Computed values

| Crystal | Symmetry | System | Functional | Remark | Result |
|---|---|---|---|---|---|
| amorphous In-Ga-Zn-O (In:Ga:Zn = 1:3:6) | - | Zn atom (bonded to 4 O; 2.54 Å from the defect) at interstitial H (charge -1; as a hydroxyl; nearest metals Zn at 2.4 Å, Zn at 2.5 Å, Zn at 2.6 Å, Ga at 2.6 Å and Zn at 3.0 Å) | LAK on r2SCAN geometries | such values missed their lab check; a learned potential made the glass; metals trap two of the electrons, and in HSE06 such forms are almost never as stable as charge +1; includes a lasting rearrangement of the glass | nuclear quadrupole coupling constant C_Q of ⁶⁷Zn -22.5 MHz |
| reaction in which the F⁻ anion, accompanied by the NH$_{4}$⁺ cation, splits the Si–O bond of Si(CH$_{3}$)$_{3}$–OSiH$_{3}$ (a cluster model of a low-dielectric-constant organosilicate) in water | - | 1 mol dm⁻³ preassociated etchant, 3 further water molecules treated explicitly, direct adduct-free route, not the lowest-lying one located | PBE0-D3(BJ)/SMD//B3LYP-D4 | this method missed its lab check | overall free-energy barrier ΔG‡ (25 °C, largest climb from the reactants or any earlier minimum) 89.7 kJ mol⁻¹ |
| bare Ru(0001) | - | bis(cyclopentadienyl)ruthenium adsorbed on a full inhibitor layer of bis(dimethylamino)dimethylsilane (bound by SiMe2(NMe2)2 → SiC6H17N2* + ½ H2; 1.9 per nm²), less one molecule per cell,, 1.57 nm² cell, gas at 10 Pa | transition-state theory on r2SCAN+rVV10 | not checked against measurements; it binds more strongly between the inhibitors; rates may be too high at low temperature; with estimated vibrations | lg θ$_{eq}$ for molecular adsorption at 250 °C, with no reactions considered -3.1 |
| SiH$_{4}$ on Cl-terminated Ge(111), all top-layer Ge dangling bonds capped by Cl | - | non-dissociative adsorption, θ = 0.80 nm⁻² | r2SCAN+rVV10 | - | surface deformation energy 0.00 eV; adsorbate distortion energy 0.00 eV; interaction energy of the deformed adsorbate and surface -0.13 eV; nonlocal dispersion component of E$_{ads}$ -0.09 eV; change in zero-point energy upon adsorption 0.02 eV; highest adsorbate harmonic frequency 2240 cm-1 |
| pristine W(110) compared with an amorphous Si$_{3}$N$_{4}$ surface carrying 4.3 NH$_{2}$ and 4.3 NH groups per nm² | - | initial uptake of bis(ethylbenzene)molybdenum after the inhibitor trimethoxy(propyl)silane (100 Pa; a layer with a one-molecule gap in each cell wherever it stays), precursor gas at 10 Pa | transition-state theory on optB88-vdW//r2SCAN+rVV10 (no better than guessing on published processes) | r2SCAN+rVV10 missed its lab check on sticking probabilities; first steps on ideal surfaces, not a film's selectivity; one patch of a glass that a learned potential made; the slab has a lower form; this approach missed its lab check on selectivity | log10 of the relative uptake rate on W(110) versus Si$_{3}$N$_{4}$ at 150 °C 14.7 |
| copper (Cu) | Fm$\bar{3}$m | cleavage along a (111) plane doped with Ni at Cu sites, Ni areal density 4.52 nm⁻², i.e. 1 per 4 in-plane primitive cells, uncharged cell, interlayer spacing 2.06 Å at the cut | r2SCAN+rVV10 on r2SCAN geometries | not checked against measurements | rigid ΔW$_{sep}$ per Ni atom (doped minus pure crystal) 0.29 eV; rigid-block cohesive strength estimated at the separation of maximum traction in r2SCAN 25.8 GPa; relative change in peak traction compared with the pure crystal, estimated at the r2SCAN peak opening 7.5 % |
| elementary step CHCHO* + * → C$_{2}$H$_{2}$* + O* on Mo(111) | - | - | rev-vdW-DF2 | not checked against measurements | ΔE$_{r}$ (each adsorbed species calculated separately) -1.26 eV |
| the aqueous cleavage of the B-O bond of B(OH)2-OSi(OH)3 (a cluster model of borosilicate glass) by NH3 | - | 3 further explicit waters, etchant at 1 mol/L, an alternative to the lowest path found, associative path | ωB97M-V/SMD//B3LYP-D4 | this method missed its lab check | overall free-energy barrier ΔG‡ (25 °C, largest climb from the reactants or any earlier minimum) 99.3 kJ mol⁻¹ |
| antipolar orthorhombic (Pbca) HfO2 with Ca on 3.12% of the cation sites and compensating vacancies on 1.56% of the O sites | - | clamped to the polar phase's (001) plane at +2% biaxial strain, in its own lowest orientation, one quasi-random Hf31CaO63 cell | r²SCAN | not checked against measurements | total energy relative to the ferroelectric orthorhombic (Pca2_1) film -24.8 meV per formula unit |
| amorphous Ga$_{2}$O$_{3}$ | - | O atom (of a hydroxyl; neighbours Ga at 2.01 Å (which has 5 O), Ga at 2.07 Å (5 O); H at 0.974 Å; 0.97 Å from the defect) at interstitial H (charge +1; as a hydroxyl; nearest metals Ga at 2.5 Å, Ga at 2.6 Å, Ga at 2.6 Å, Ga at 3.2 Å and Ga at 3.3 Å), spectral broadening 1 eV, measured ZnO peak used as the energy calibration standard | LAK with a full core hole on r2SCAN geometries | such values missed their lab check; a learned potential made the glass | E$_{onset}$ (O K-edge, σ = 0.25 Mb) 533.77 eV; centroid energy of the O K-edge absorption spectrum between 528 and 548 eV 539.23 eV; X-ray absorption peak energy E$_{p}$ (O K edge, 1st of 3 peaks) 535.8 eV; energy of the 2nd of 3 peaks in the O K-edge XANES 540.5 eV; oxygen K-edge NEXAFS peak position (3rd peak out of 3) 544.4 eV |
| a free-standing (111) film of 5 cation layers cut from polar orthorhombic (Pca21) ZrO2 | - | polar axis c, with 2 H2O taken up on each face per 46 Å² cell | r2SCAN+rVV10 | not checked against measurements | E(parent bulk) − E(monoclinic P21/c bulk) 34.8 meV per cation |
| a-SiO$_{2}$ surface at a coverage of 4.1 Si-CH$_{3}$ nm⁻² | - | etch step (*O)2Si(CH3)2 + H2O(g) → (*O)Si(CH3)2(OH) + *OH (H2O breaking the Si-O back bond), Si site, starting coordination 2 O (1.64, 1.65 Å) + 2 C (1.84, 1.85 Å), rupture of the 1.64 Å bond, lateral cell area 1.45 nm² | HSE06-D3(BJ)//r2SCAN+rVV10 | not checked against measurements; may include the release of crowding strain; one patch of a glass that a learned potential made; one site of one small amorphous model | product energy minus the sum of the isolated reactant energies -0.30 eV |
| gas-phase reaction Al(N(CH3)2)2(CH3) → Al(N(CH3)2)(CH3) + N(CH3)2 | - | - | ωB97M(2)//PBE0-D3(BJ) | not checked against measurements | ΔH$_{r}$(T = 298 K) 387.1 kJ mol⁻¹ |
| silicon (Si) | - | Ti$_{\mathrm{i}}$, charge +1, spin 3/2, about Td symmetry, nucleus: Si with 4 Si at 2.33 to 2.36 Å, 4.8 Å from the atom with the most spin, mean of 4 alike | HSE06 | the isotropic part lacks core polarization | isotropic hyperfine interaction with the ²⁹Si nucleus -9.17 MHz; anisotropic ²⁹Si hyperfine constant b (A∥ = a + 2b) -0.26 MHz |
| formation of a rearranged Ti(GeH$_{3}$)Cl$_{2}$⁺ ion via e⁻ + Ti(GeH$_{3}$)Cl$_{3}$ → Ti(GeH$_{3}$)Cl$_{2}$⁺ + Cl + 2e⁻ in the gas phase | - | - | PBE0-D3(BJ)//ωB97X-D3(BJ) | not checked against measurements; a ground state's spin is unsure | thermochemical threshold E$_{th}$(0 K) 12.01 eV |
| Si substituting for Co at the coincidence interface of Si-terminated CoSi2(111) with N-terminated wurtzite AlN(000-1) | - | one antisite atom per 1.10 nm², 9:13 coincidence of surface cells, 13.9° rotation, AlN strained by 0.7% and 0.7% | r²SCAN | this method missed its lab check; an idealized interface, with no sites tried inside the AlN; the conductor would break within itself first; includes a transfer of charge that parted faces wouldn't have | per-antisite change in the ideal work of separation (Rice–Wang), AlN fracture surface, negative if embrittling -3.20 eV; change in the work of separation per unit area, antisite atom on the AlN fracture surface -0.47 J m⁻² |
| t-phase HfO$_{2}$ (space group P42/nmc) with 6.25 cation% Al and 6.25 cation% Ta | - | polar-phase (001) in-plane lattice, ε$_{∥}$ = +2%, this phase in its lowest-energy epitaxial orientation, single quasirandom Hf$_{28}$Al$_{2}$Ta$_{2}$O$_{64}$ supercell | r2SCAN+rVV10 | the tetragonal cell is distorted, and is tetragonal only on average | average Born effective charge of Al 3.27 e; average Born effective charge of Hf 5.15 e; average Born effective charge of Ta 6.23 e; average Born effective charge of O -2.55 e |
| aqueous equilibrium [Bi(H2O)8]³⁺ + C2H4O7P2⁴⁻ ⇌ [Bi(C2H5O7P2)(OH)(H2O)4]⁻ + 3 H2O | - | ligand, in any protonation state: 1-hydroxyethane-1,1-diphosphonate | PBE0-D3(BJ)/SMD//B3LYP-D4 with no outer waters | the same calculation in ωB97M-V/SMD missed its lab check; the method's mean absolute error on like measurements is 8.8 log units | log10 of the association constant at 25 °C 46.7 |
| amorphous Si3N4 with 4.3 NH2 and 4.3 NH per nm² | - | reaction [C5H7O2]* + Ru(chd)(CO)3 → [C5H7O2]Ru(chd)(CO)2* + CO (Ru(chd)(CO)3 = tricarbonyl(1,3-cyclohexadiene)ruthenium) at a full inhibitor layer of acetylacetone (enol) (bound by Hacac + NH2* → C5H7O2* + NH3; 3.4 per nm²), less one molecule per cell,, 1.16 nm² cell, gas at 10 Pa | transition-state theory on rev-vdW-DF2//r2SCAN+rVV10 | not checked against measurements; a lower path may exist; from a constrained structure, not a true saddle; its edge-sharing tetrahedra may be unusually reactive; one patch of a glass that a learned potential made; the slab has a lower form; with estimated vibrations | Arrhenius activation energy of the reaction from the adsorbed state at 250 °C 1.86 eV; lg(k/s⁻¹) for the reaction starting from the adsorbed state, 250 °C -4.4; base-10 logarithm of the reverse rate coefficient in s⁻¹ at 250 °C 8.6; log10 of the probability of reaction per gas-surface collision at 250 °C -17.0 |
| amorphous In-Zn mixed oxide with a molar In-to-Zn ratio of 1:2 | - | O atom (bonded to 1 In and 3 Zn; 2.77 Å from the defect) at interstitial H (charge +1; as a hydroxyl; nearest metals Zn at 2.4 Å, Zn at 2.6 Å, Zn at 2.6 Å, In at 2.7 Å and Zn at 2.8 Å) | r²SCAN | not checked against measurements; a learned potential made the glass; without the cell's charged background, about 0.2 eV higher per unit of positive charge; with the core hole its sign may differ | O 1s binding energy shift in the initial-state approximation, relative to the O mean in the pristine film 0.66 eV; O 1s binding energy shift in the initial-state approximation, relative to the same atom without the defect 0.12 eV |
| reaction of adsorbed Ta(NH$_{2}$)Br$_{4}$ with adsorbed H to form adsorbed Ta(NH$_{2}$)Br$_{3}$ and HBr on the N-terminated (10$\bar{1}$1) surface of ε-TaN | - | - | rev-vdW-DF2 | a reactant or product has no intact minimum | length of the breaking Ta-Br bond in the transition state 4.05 Å; d(Br–H) at the transition state for the incipient bond 1.48 Å; ν$_{imag}$ of the transition state (magnitude, slab frozen) 105 cm-1; transition-state net Bader charge of the adsorbate -0.51 e |
| [Zr(C$_{2}$H$_{4}$NO$_{2}$)(OH)$_{3}$(H$_{2}$O)](aq) | - | distorted octahedral, singlet, ligand bound by 1 amine N and 1 carboxyl O; ligand, in any protonation state: glycinate | ωB97M-V/SMD//B3LYP-D4 with no outer waters | - | WBI of the Zr–O bond to the ligand's carboxyl group 0.47; Wiberg bond order of the Zr–N(amine) bond 0.31; lowest Zr–OH Wiberg bond index 0.85; max. WBI(Zr–OH) 0.89; Zr–OH2 Wiberg bond index 0.25 |
| ordinary C–C bond in the vicinity of the interface of SiO$_{2}$ with the polar surfaces of 4H-SiC (model 4) | - | 1.1 Å into the 4H-SiC from interface 1, the Si face, (0001), of 4H-SiC against SiO2, at a site bonded to 1 C + 3 Si | HSE06 | one site in one model; one charge is only metastable; this method missed its lab check; includes rebonding | vertical charge transition level (charge -2 to -1) above the valence-band maximum of 4H-SiC 2.25 eV; relaxation energy after the vertical transition from charge -2 to -1 1.46 eV; mass-weighted atomic displacement on charge capture or emission, ΔQ (-1/-2) 2.1 amu^½ Å |
| reaction of the HF$_{2}$⁻ anion with GeCl$_{2}$(OH)–OGeH$_{3}$ (model compound for GeO$_{2}$) that cleaves the Ge–O linkage in water | - | extra explicit waters: 3, etchant: 1 M, mechanism: associative, path: alternative to the lowest found | ωB97M-V/SMD//B3LYP-D4 | this method missed its lab check | overall free-energy barrier ΔG‡ (25 °C, largest climb from the reactants or any earlier minimum) 32.9 kJ mol⁻¹ |
| gaseous MoCl2Br2 | - | name: dibromodichloromolybdenum | ωB97M-V//ωB97X-D3(BJ) | not checked against measurements | vertical ionization energy 8.92 eV; IP_ad 8.78 eV; VEA 2.22 eV; EA (adiabatic) 3.01 eV; anion vertical detachment energy 3.68 eV |
| free-standing (010) slab of antipolar orthorhombic (Pbca) HfO$_{2}$ with 8 cation layers | - | 10.0 x 5.2 x 5.0 Å reference cell for hkl, uncovered surfaces | r2SCAN+rVV10 | not checked against measurements | average bond length in cation layer 1 from the surface (averaged over both surfaces) 2.046 Å; average bond length in cation layer 2 from the surface (averaged over both surfaces) 2.124 Å; average bond length in cation layer 3 from the surface (averaged over both surfaces) 2.132 Å; average bond length in cation layer 4 from the surface (averaged over both surfaces) 2.132 Å |
| the aqueous half-reaction [Ir(NH3)2(H2O)4]⁴⁺ + e⁻ ⇌ [Ir(NH3)2(H2O)4]³⁺ | - | - | PBE0-D3(BJ)/SMD//B3LYP-D4 with 12 explicit outer waters | the method's mean absolute error on like measurements is 0.19 V; a ligand is largely a radical, so the oxidation state is only formal | standard electrode potential relative to the standard hydrogen electrode (SHE) 3.60 V |
| hexagonal lanthanum oxide | P$\bar{3}$m1 | V$_{\mathrm{O}}$–V$_{\mathrm{O}}$, charge +1, spin 1/2, on the O site with 6 La at a mean 2.73 Å and the O site with 4 La at a mean 2.39 Å, about Cs symmetry, nucleus: La with 6 O at 2.33 to 2.74 Å, 6.69 Å from the atom with the most spin | PBEsol on HSE06 geometries | - | Voronoi spin population of the atom 0.064 electrons |
| Si substituting for Ni at the coincidence interface of Pnma NiSi(010) with two sheets of graphene | - | most stable site, one antisite atom per 1.13 nm², matched at 4:21 surface cells, rotated by 12.6°, graphene strained by 2.4% and 1% | r2SCAN+rVV10 | an idealized interface, with no sites tried inside the graphene | closest Si-Ni contact of the antisite atom 2.28 Å; nearest-neighbour Si-Si distance of the antisite atom 2.41 Å; Bader atomic charge, Si antisite atom 0.24 e; Voronoi cell volume of the Si antisite atom 18.5 Å^3 |
| zinc-blende boron phosphide | F$\bar{4}$3m | Y$_{\mathrm{B}}$ | HSE06 | a charge may not be stable | upper limit of the stable charge-state range 2 e |
| charge-compensated Al-doped tetragonal Hf$_{0.5}$Zr$_{0.5}$O$_{2}$ (P42/nmc) with Al on 6.25% of cation sites and vacancies on 1.56% of O sites | - | polar-phase (001) in-plane lattice, ε$_{∥}$ = -3%, this phase in its lowest-energy epitaxial orientation, single quasirandom Hf$_{15}$Zr$_{15}$Al$_{2}$O$_{63}$ supercell | r2SCAN+rVV10 | not checked against measurements; the tetragonal cell is distorted, and is tetragonal only on average | pseudocubic short-axis length 4.868 Å; intermediate axis length of the pseudocubic unit cell 5.083 Å; pseudocubic long-axis length 5.256 Å |
| splitting of an adsorbed CO species into atomic C and atomic O, both adsorbed on Pt(111) | - | - | harmonic transition-state theory on RPBE//rev-vdW-DF2 | - | decadic logarithm of the forward rate coefficient in s⁻¹ at 200 °C -28.3; decadic logarithm of the forward rate coefficient in s⁻¹ at 300 °C -21.2; decadic logarithm of the forward rate coefficient in s⁻¹ at 400 °C -16.2; log10 k$_{b}$ (s⁻¹ per site, unit coverages) at 300 °C -1.7; log10 of the reactive sticking probability at 300 °C -25.4 |